DFT results

When CN in Pnnm, no. 58 (uniaxially strained by +1% along [010]) is calculated with B3LYP, the cell volume per atom is 6.2 Å^3/atom.